First-principles data

crystal  space group  system  theory  result
SrPtAs  P6₃/mmc  -  phonons alone in PBEsol, at 300 K  electron mean free path λ (300 K) 3.0 nm
BaY₂Si₃O₁₀  P2₁/m  -  DFT (r2SCAN)  mass density 4.27 g cm⁻³; energy relative to the most stable decomposition products -9 meV/atom; cohesive energy of the solid 6.73 eV atom⁻¹
Tl2Ba2O5  Pnma  -  hybrid DFT (HSE06)  calculated band gap 1.24 eV
Ni₃MnO₄  Cmmm  -  r²SCAN+U  average linear thermal expansivity at T = 300 K from a full QHA calculation with r2SCAN+U 10.4 ×10⁻⁶ K⁻¹; fraction of the positive contribution to thermal expansion canceled by modes with negative Grüneisen parameters at 300 K (r2SCAN+U) 0.0 %
CaMgPd2  Fm-3m  -  DFT (r2SCAN)  net magnetic moment μ 0.00 Bohr magnetons per atom
Ni₃CdH  Pm3̄m  -  DFT (r2SCAN)  E_f 0.04 eV atom⁻¹
CsSn₅  P6/mmm  -  r²SCAN+rVV10  net magnetic moment μ 0.00 Bohr magnetons per atom
CaMg₂Cd₂  P4/mbm  wavelength: 633, thickness: 10  DFT-PBE  C* value in CIELAB colour space 7; α_sol (flat surface) 19 %; visible light transmittance of a film 10 nm thick 35 %; width of the photon-energy interval showing hyperbolic behaviour 0.00 eV; polarised reflectance contrast ΔR at 633 nm 5 points